DFT results

Calculations on ordered Ga0.25Al0.75N (Cm) (ε_biax = -0.75% in the (001) plane) with MACE-MPA-0+D3(BJ) (machine-learned potential) yield a strain energy of 1.301 meV/atom and a mean in-plane stress (negative in compression) of -2.623 GPa. With DFT-PBEsol, we obtain for ScGa2AlO6 (R3) a static dielectric constant of 15. With GFN1-xTB (tight binding), we obtain for B20 CoSi (P213) a cell volume per atom of 11 Å3/atom. With PET-OMat-S (machine-learned potential), we obtain for CoNi2Cu (P-6m2) a cell volume per atom of 11 Å3/atom. With DFT-PBE, we obtain for ordered Hg0.5Mg0.5S (P3m1) (ε_[0001] = +1%, uniaxial) (remark: doubtful) a static dielectric constant of 13. Calculations on Na2NiInF7 (Imma) with PBE+U yield a cell volume per atom of 14 Å3/atom. Calculations on ordered MgS0.5Te0.5 (P3m1) (+2% (11-20) biaxial strain, out-of-plane dimension fixed) with MACE-MPA-0+D3(BJ) (machine-learned potential) yield a softest optical mode frequency at q = 0 (negative if unstable) of 65.33 cm^-1. Calculations on PbGe15 (P3m1) with rSCAN (remark: doubtful: it includes the strain energy of another functional's geometry) yield a ΔEf of 0.1 eV per atom.